r2SCAN gives RuAsP (Pmn21) (+3% biaxial strain in the (001) plane, other dimensions held) an energy relative to the unstrained cell of 35.95 meV/atom and a mean in-plane stress, positive in tension of 11.56 GPa.
BEEF-vdW predicts that H3SBr (R3m, No. 160) (+1.5% uniaxial strain along [1-100]) (remark: doubtful: it relaxed to a cell whose proportions differ from the given one's by over 8%) has an energy relative to the unstrained cell of 0.187 meV/atom and a uniaxial stress, positive in tension of 0.168 GPa.
rVV10 predicts that AlBiSe (P21/m, No. 11) (+2.4% uniaxial strain along [010], other dimensions held) has an energy relative to the unstrained cell of 3.432 meV/atom and a uniaxial stress, positive in tension of 1.456 GPa.
Tersoff (force field) predicts that ordered Ge0.25Si0.75 (I-42d, No. 122) (-3% uniaxial strain along [100]) has an energy relative to the unstrained cell of 5.724 meV/atom and a uniaxial stress, positive in tension of -2.874 GPa.
r2SCAN+D3(BJ) gives InS (R3m) (-3.6% biaxial strain in the (0001) plane) an energy relative to the unstrained cell of 23.81 meV/atom and a mean in-plane stress, positive in tension of -4.184 GPa.
r2SCAN predicts that CsCl2 (I4/mmm) (-1% uniaxial strain along [100]) has an energy relative to the unstrained cell of 0.137 meV/atom and a uniaxial stress, positive in tension of -0.108 GPa.
PBEsol predicts that InAlPSb (R3m, No. 160) (+2.4% uniaxial strain along [1-100]) has an energy relative to the unstrained cell of 3.083 meV/atom and a uniaxial stress, positive in tension of 1.688 GPa.
rVV10 gives Bi4SOSe2Cl4 (Cm) (+4.5% uniaxial strain along [001]) an energy relative to the unstrained cell of 1.868 meV/atom and a uniaxial stress, positive in tension of 0.595 GPa.
r2SCAN+SOC predicts that MgLu2GeO6 (R3) (-1.2% biaxial strain in the (0001) plane) has an energy relative to the unstrained cell of 4.064 meV/atom and a mean in-plane stress, positive in tension of -4.952 GPa.
MACE-MPA-0 (machine-learned potential) gives ordered Ga0.5Al0.5N (R-3m, No. 166) (+3% shear strain between [0001] and [1-100]) an energy relative to the unstrained cell of 2.637 meV/atom and a shear stress of 3.119 GPa.
r2SCAN gives ordered ZnS0.75Te0.25 (R3m, No. 160) (-4.5% uniaxial strain along [0001]) an energy relative to the unstrained cell of 15.67 meV/atom and a uniaxial stress, positive in tension of -5.047 GPa.
PET-OMAD-S (machine-learned potential) gives Sc2InAl3N6 (P-3m1, No. 164) (+1.6% biaxial strain in the (0001) plane, other dimensions held) an energy relative to the unstrained cell of 8.879 meV/atom and a mean in-plane stress, positive in tension of 8.641 GPa.